Ga2Al2AsSb3 in Fmm2, Amm2 order; PET-OMAD-S (machine-learned potential); polycrystalline shear modulus in the Voigt-Reuss-Hill approximation: 30.39 GPa; modulus of elasticity (Hill average): 76.82 GPa; highest zone-center phonon frequency of the computed cell: 333.7 cm-1; energy relative to the Pmm2 ordering: -3.326 meV atom⁻¹; VRH Poisson's ratio: 0.264; HV (empirical estimate): 4.590 GPa
Pb4Sn2S3Se3 in Cm; GGA-PBEsol; polycrystalline shear modulus in the Voigt-Reuss-Hill approximation: 28.06 GPa; modulus of elasticity (Hill average): 70.80 GPa; VRH Poisson's ratio: 0.262; polycrystalline P-wave velocity: 3.446 km s⁻¹; polycrystalline shear wave velocity: 1.958 km s⁻¹
Ba1 F1 Sc1 Si1 in No. 129; vdW-DF3-opt2; polycrystalline shear modulus in the Voigt-Reuss-Hill approximation: 24.06 GPa; modulus of elasticity (Hill average): 61.19 GPa; elastic stiffness c11: 91.81 GPa; elastic stiffness c12: 24.16 GPa; elastic stiffness c13: 33.30 GPa
Al5 Hf6 Zn1 in No. 65; PET-OMat-S (machine-learned potential); polycrystalline shear modulus in the Voigt-Reuss-Hill approximation: 48.30 GPa; modulus of elasticity (Hill average): 125.2 GPa; VRH Poisson's ratio: 0.296; polycrystalline P-wave velocity: 4.209 km s⁻¹; polycrystalline shear wave velocity: 2.266 km s⁻¹; Debye temperature ΘD from the average sound velocity: 283.8 K
In2 Sn1 Te1 in No. 122; GGA-PBEsol; polycrystalline shear modulus in the Voigt-Reuss-Hill approximation: 15.54 GPa; modulus of elasticity (Hill average): 40.73 GPa; elastic stiffness c11: 48.45 GPa; elastic stiffness c12: 29.90 GPa; elastic stiffness c13: 28.69 GPa; elastic stiffness c33: 50.52 GPa
Sb4 Sc5 Se1 in No. 87; PET-OMat-S (machine-learned potential); polycrystalline shear modulus in the Voigt-Reuss-Hill approximation: 35.96 GPa; modulus of elasticity (Hill average): 91.56 GPa; elastic stiffness c11: 139.1 GPa; elastic stiffness c12: 39.50 GPa; elastic stiffness c13: 23.51 GPa; elastic stiffness c33: 154.2 GPa
Sr2ScCuO6 in Fm-3m; MACE-MPA-0 (machine-learned potential); polycrystalline shear modulus in the Voigt-Reuss-Hill approximation: 62.99 GPa; modulus of elasticity (Hill average): 162.0 GPa; elastic stiffness c11: 224.9 GPa; elastic stiffness c12: 76.64 GPa; elastic stiffness c44: 56.49 GPa; VRH Poisson's ratio: 0.286
TiVIr6 in P-6m2; SevenNet-0 (machine-learned potential); polycrystalline shear modulus in the Voigt-Reuss-Hill approximation: 68.69 GPa; modulus of elasticity (Hill average): 190.9 GPa; elastic stiffness c11: 375.8 GPa; elastic stiffness c12: 241.3 GPa; elastic stiffness c13: 233.1 GPa; elastic stiffness c33: 434.5 GPa
Al6 Pt1 Rh5 in No. 65; SevenNet-l3i5 (machine-learned potential); polycrystalline shear modulus in the Voigt-Reuss-Hill approximation: 40.31 GPa; modulus of elasticity (Hill average): 113.0 GPa; VRH Poisson's ratio: 0.401; polycrystalline P-wave velocity: 5.289 km s⁻¹; polycrystalline shear wave velocity: 2.147 km s⁻¹; Debye temperature ΘD from the average sound velocity: 301.8 K
Ba1 Br1 La1 O2 in No. 107, with the lattice vectors of LaPbO₂Br; GGA-PBEsol; polycrystalline shear modulus in the Voigt-Reuss-Hill approximation: 23.91 GPa; modulus of elasticity (Hill average): 62.60 GPa; elastic stiffness c11: 116.5 GPa; elastic stiffness c12: 48.87 GPa; elastic stiffness c13: 32.66 GPa
Br1 Co1 Te1 in No. 156; rev-vdW-DF2; polycrystalline shear modulus in the Voigt-Reuss-Hill approximation: 16.41 GPa; modulus of elasticity (Hill average): 42.31 GPa; elastic stiffness c11: 108.8 GPa; elastic stiffness c12: 35.95 GPa; elastic stiffness c13: 15.04 GPa
Ga2 Mn3 Ni3 in No. 47, with the lattice vectors of Ni₃Zn₃Ga₂; MACE-MPA-0 (machine-learned potential); polycrystalline shear modulus in the Voigt-Reuss-Hill approximation: 48.99 GPa; modulus of elasticity (Hill average): 128.6 GPa; VRH Poisson's ratio: 0.313; polycrystalline P-wave velocity: 4.813 km s⁻¹; polycrystalline shear wave velocity: 2.513 km s⁻¹; Debye temperature ΘD from the average sound velocity: 357.3 K
Co1 Mg5 Ni2 O8 in No. 123; MACE-MPA-0 (machine-learned potential) (remark: not the ground state); polycrystalline shear modulus in the Voigt-Reuss-Hill approximation: 88.93 GPa; modulus of elasticity (Hill average): 220.8 GPa; elastic stiffness c11: 237.9 GPa; elastic stiffness c12: 95.54 GPa; elastic stiffness c13: 93.83 GPa; elastic stiffness c33: 240.1 GPa
YZr2Co3 in P4/mmm; MACE-MPA-0 (machine-learned potential); polycrystalline shear modulus in the Voigt-Reuss-Hill approximation: 38.80 GPa; modulus of elasticity (Hill average): 104.3 GPa; elastic stiffness c11: 194.9 GPa; elastic stiffness c12: 78.14 GPa; elastic stiffness c13: 66.68 GPa; elastic stiffness c33: 187.9 GPa
Mn4PtNi5 in C2/m; SevenNet-0 (machine-learned potential); polycrystalline shear modulus in the Voigt-Reuss-Hill approximation: 42.64 GPa; modulus of elasticity (Hill average): 115.1 GPa; VRH Poisson's ratio: 0.349; polycrystalline P-wave velocity: 4.424 km s⁻¹; polycrystalline shear wave velocity: 2.129 km s⁻¹; Debye temperature ΘD from the average sound velocity: 307.0 K
Mg1 Mn1 Nb6 in No. 200, with the lattice vectors of Nb₆MnAl; PET-OMat-S (machine-learned potential); polycrystalline shear modulus in the Voigt-Reuss-Hill approximation: 36.22 GPa; modulus of elasticity (Hill average): 101.4 GPa; elastic stiffness c11: 308.2 GPa; elastic stiffness c12: 98.74 GPa; elastic stiffness c44: 14.36 GPa; VRH Poisson's ratio: 0.400
Cu2Ge2SSe3 in Cmmm; PET-OMat-S (machine-learned potential); polycrystalline shear modulus in the Voigt-Reuss-Hill approximation: 33.79 GPa; modulus of elasticity (Hill average): 87.99 GPa; VRH Poisson's ratio: 0.302; polycrystalline P-wave velocity: 4.461 km s⁻¹; polycrystalline shear wave velocity: 2.376 km s⁻¹; Debye temperature ΘD from the average sound velocity: 297.4 K
PtCo4Al5 in P4/m; PET-OMat-S (machine-learned potential); polycrystalline shear modulus in the Voigt-Reuss-Hill approximation: 59.28 GPa; modulus of elasticity (Hill average): 159.3 GPa; elastic stiffness c11: 267.0 GPa; elastic stiffness c12: 86.80 GPa; elastic stiffness c13: 161.7 GPa; elastic stiffness c33: 179.6 GPa
Ag2 Cd1 Se3 Si1 Te1 in No. 8, under an applied pressure of 0.5 GPa; GGA-PBEsol; polycrystalline shear modulus in the Voigt-Reuss-Hill approximation: 14.68 GPa; modulus of elasticity (Hill average): 40.28 GPa; VRH Poisson's ratio: 0.372; polycrystalline P-wave velocity: 3.542 km s⁻¹; polycrystalline shear wave velocity: 1.598 km s⁻¹
La4NiAg2Ga in R-3m; SevenNet-l3i5 (machine-learned potential); polycrystalline shear modulus in the Voigt-Reuss-Hill approximation: 7.43 GPa; modulus of elasticity (Hill average): 21.25 GPa; elastic stiffness c11: 57.01 GPa; elastic stiffness c12: 49.01 GPa; elastic stiffness c13: 43.00 GPa; elastic stiffness c33: 65.67 GPa
ScCrO4 in Cmcm; MACE-MPA-0 (machine-learned potential); polycrystalline shear modulus in the Voigt-Reuss-Hill approximation: 38.35 GPa; modulus of elasticity (Hill average): 100.1 GPa; ΔE (vs. I41/amd phase): -3.54 meV atom⁻¹; VRH Poisson's ratio: 0.305; polycrystalline P-wave velocity: 6.386 km s⁻¹; polycrystalline shear wave velocity: 3.384 km s⁻¹
Ag5 Al4 in No. 139; PET-MAD-S 1.6 (machine-learned potential); polycrystalline shear modulus in the Voigt-Reuss-Hill approximation: 20.00 GPa; modulus of elasticity (Hill average): 55.78 GPa; ΔE (vs. P1̄ phase): 5.32 meV atom⁻¹; VRH Poisson's ratio: 0.395; polycrystalline P-wave velocity: 3.981 km s⁻¹; polycrystalline shear wave velocity: 1.660 km s⁻¹
Ag2 Cd1 Ga1 La4 in No. 166; PET-OMat-S (machine-learned potential); polycrystalline shear modulus in the Voigt-Reuss-Hill approximation: 13.51 GPa; modulus of elasticity (Hill average): 37.03 GPa; elastic stiffness c11: 72.15 GPa; elastic stiffness c12: 40.03 GPa; elastic stiffness c13: 30.76 GPa; elastic stiffness c33: 81.13 GPa
In5 Ru1 Sc1 in No. 123; PET-OMat-S (machine-learned potential); polycrystalline shear modulus in the Voigt-Reuss-Hill approximation: 30.33 GPa; modulus of elasticity (Hill average): 80.03 GPa; elastic stiffness c11: 121.4 GPa; elastic stiffness c12: 46.48 GPa; elastic stiffness c13: 56.58 GPa; elastic stiffness c33: 103.2 GPa
ordered PbS₀.₂Te₀.₈ in No. 44; MACE-MPA-0 (machine-learned potential); polycrystalline shear modulus in the Voigt-Reuss-Hill approximation: 17.81 GPa; modulus of elasticity (Hill average): 45.58 GPa; VRH Poisson's ratio: 0.280; polycrystalline P-wave velocity: 2.758 km s⁻¹; polycrystalline shear wave velocity: 1.525 km s⁻¹; Debye temperature ΘD from the average sound velocity: 155.8 K
strontium oxide in No. 194; r²SCAN; polycrystalline shear modulus in the Voigt-Reuss-Hill approximation: 25.85 GPa; modulus of elasticity (Hill average): 69.59 GPa; ΔE relative to the B1 phase: 86.77 meV atom⁻¹; polycrystalline shear wave velocity: 2.478 km s⁻¹; Debye temperature ΘD from the average sound velocity: 303.2 K [experiment: SrO (cubic, Fm-3m): Young's modulus 143 GPa (polycrystal, 293 K, isotropic average from single-crystal data); SrO (rock salt, Fm-3m): shear modulus 58.72 GPa (single crystal, 300 K, Hill average from single-crystal constants, ultrasonic pulse), transverse speed of sound 3.435 km/s (single crystal, 298 K, Hill average from single-crystal constants, ultrasonic pulse), Debye temperature 438.5 K (296 K, from elastic constants, Hill average of single-crystal elastic constants, ultrasonic pulse)]
Al3 Mn1 Ni2 in No. 123; SevenNet-l3i5 (machine-learned potential) (remark: not the ground state); polycrystalline shear modulus in the Voigt-Reuss-Hill approximation: 62.64 GPa; modulus of elasticity (Hill average): 167.7 GPa; elastic stiffness c11: 242.9 GPa; elastic stiffness c12: 145.3 GPa; elastic stiffness c13: 150.8 GPa; elastic stiffness c33: 191.5 GPa
Na1 Sb1 Te2 in No. 160; PET-OMat-S (machine-learned potential); polycrystalline shear modulus in the Voigt-Reuss-Hill approximation: 11.64 GPa; modulus of elasticity (Hill average): 30.90 GPa; elastic stiffness c11: 52.39 GPa; elastic stiffness c12: 20.14 GPa; elastic stiffness c13: 17.34 GPa; elastic stiffness c33: 53.13 GPa
full-Heusler TiFe₂Si; PET-OMat-S (machine-learned potential); polycrystalline shear modulus in the Voigt-Reuss-Hill approximation: 146.6 GPa; modulus of elasticity (Hill average): 362.9 GPa; elastic stiffness c11: 441.2 GPa; elastic stiffness c12: 125.1 GPa; elastic stiffness c44: 139.4 GPa; VRH Poisson's ratio: 0.238
Al1 In3 P2 Sb2 in No. 38; GGA-PBEsol; polycrystalline shear modulus in the Voigt-Reuss-Hill approximation: 26.21 GPa; modulus of elasticity (Hill average): 67.95 GPa; VRH Poisson's ratio: 0.296; HV (empirical estimate): 3.958 GPa; polycrystalline P-wave velocity: 4.275 km s⁻¹; polycrystalline shear wave velocity: 2.300 km s⁻¹
Al4 Bi1 P3 in No. 121; SOGGA11; polycrystalline shear modulus in the Voigt-Reuss-Hill approximation: 34.23 GPa; modulus of elasticity (Hill average): 89.23 GPa; elastic stiffness c11: 107.0 GPa; elastic stiffness c12: 59.86 GPa; elastic stiffness c13: 60.71 GPa
In3 Rh1 in No. 62; MACE-MPA-0 (machine-learned potential); polycrystalline shear modulus in the Voigt-Reuss-Hill approximation: 30.13 GPa; modulus of elasticity (Hill average): 80.39 GPa; ΔE (vs. P42/mnm phase): 15.00 meV atom⁻¹; VRH Poisson's ratio: 0.334; polycrystalline P-wave velocity: 3.723 km s⁻¹; polycrystalline shear wave velocity: 1.859 km s⁻¹